First-principles data

Crystal  System  Method  Remark  Result
hydroxylated α-cristobalite SiO2(101) (single silanols, 4.9 OH/nm²)  reaction O-H* + Si2Cl6 + NMe3 → O-Si(SiCl3)Cl2* + NMe3·HCl (first ligand exchange; SiCl3 = trichlorosilyl), in-plane supercell area of 1.63 nm²  r2SCAN+rVV10  other bonds change too; the relay never takes the proton  zero-point correction to the activation barrier (from an intermediate) -0.07 eV; zero-point correction to the transition-state energy (relative to the separated reactants) -0.02 eV
(0001) face of beta-Si3N4 bearing 6.0 fluorine atoms and 6.0 NH groups per square nanometer  etch step (*N)2SiF2 + HF(g) + HF(g) → (*N)SiF3 + *NH + HF(g) (HF breaking the Si-N back bond, with a second HF as the proton's relay; once the site has reacted with 1 HF; the site also has a dative bond to *NH2), simulation cell of 1.50 nm²  r2SCAN+rVV10  -  zero-point correction to the activation barrier (from the adsorbed state) -0.04 eV; zero-point correction to the transition-state energy (relative to the separated reactants) 0.11 eV; zero-point correction to the co-adsorption energy of both molecules before reaction 0.15 eV
Ge(100)-2×1 with the dangling bond of every dimer atom saturated by one H  etch step (*Ge)2(*GeH)GeBr + H2O(g) → (*Ge)2GeBr(OH) + *GeH2 (H2O breaking the Ge-Ge dimer bond), simulation cell of 1.28 nm²  r2SCAN+rVV10  -  zero-point correction to the activation barrier (from the adsorbed state) -0.03 eV; zero-point correction to the transition-state energy (relative to the separated reactants) 0.03 eV; zero-point correction to the adsorption energy before reaction 0.06 eV; zero-point correction to the reaction energy (from the separated reactants to the product) -0.01 eV
bare AlN(10-10)  reaction MeOH → OMe* + H* (dissociative adsorption), 0.93 nm² cell  r2SCAN+rVV10  -  zero-point correction to the activation barrier (from the adsorbed state) -0.09 eV; zero-point correction to the transition-state energy (relative to the separated reactants) -0.01 eV; zero-point correction to the adsorption energy before reaction 0.08 eV; zero-point correction to the reaction energy (from the separated reactants to the product) 0.06 eV